Crystal	Case	Functional	Remark	O-H(surf)···N hydrogen bond length (shortest, H···N) [Å]	Largest change in Si–N bond distance upon adsorption [Å]	Largest change in C–N bond distance upon adsorption [Å]
SiH3(NEt2) adsorbed on amorphous SiO2 with 4.1 OH per nm²	not dissociated, surface concentration 0.69E14 cm-2	r2SCAN+rVV10	one small patch, and a learned potential made the glass; the surface is metastable, as it has a lower form	1.67	0.038	0.024